Computed values

| formula | space group | system | functional | remark | result |
|---|---|---|---|---|---|
| KScTl2I6 | R3 | neutral Tl vacancy (site 1 of 2), 30-atom cell | r2SCAN meta-GGA | - | total spin magnetic moment of the cell 1 μB; largest on-site spin moment 0.178 μB |
| CaIn2TiO6 | No. 146 | neutral missing Ca atom, cell size N_atoms = 40 | r2SCAN meta-GGA | - | total spin magnetic moment of the cell 2 μB; largest on-site spin moment 0.371 μB |
| MgMoF6 | No. 12 | O replacing F (site 1 of 2), substitution level 1/24 | rVV10 | - | total spin magnetic moment of the cell 7 μB; largest on-site spin moment 1.252 μB |
| Mg3Zn5S5Te3 | P3m1 | Sb substituting for S (site 5 of 5), 1 in 15 | DFT-LDA | doubtful: the moment doesn't fit the electron count, so bands are partly filled on this k-mesh | total spin magnetic moment of the cell 0.677 μB; largest on-site spin moment 0.235 μB |
| cubic HfV2O7 | No. 205 | C replacing O (next to 2 V), substitution level 1/28 | optB88-vdW | - | total spin magnetic moment of the cell 2 μB |
| Cs2PuO2Cl4 | C2/m | N substituting for O, 12.5% N | DFT (PBEsol) | - | total spin magnetic moment of the cell 7 μB; largest on-site spin moment 1.636 μB |
| HBiSe2O6 | Cmc21 | Ge substituting for Bi, 1 in 4 | DFT-LDA | doubtful: the moment doesn't fit the electron count, so bands are partly filled on this k-mesh | total spin magnetic moment of the cell 0.500 μB; largest on-site spin moment 0.243 μB |
| RbAgSe3 | No. 15 | Sb replacing Se (4-fold site), substitution level 1/18 | optB88-vdW | - | total spin magnetic moment of the cell 1 μB; largest on-site spin moment 0.242 μB |